CrSbTe (P2_13) by r2SCAN -> V_zz at the Cr nucleus -0.45 ×10²¹ V/m², Cr-site field-gradient asymmetry parameter 0.00, magnitude of e²qQ/h at the Cr site 1.62 MHz, highest Cr NQR frequency 0.812 MHz, V_zz at the Sb nucleus 47.1 ×10²¹ V/m², Sb-site field-gradient asymmetry parameter 0.00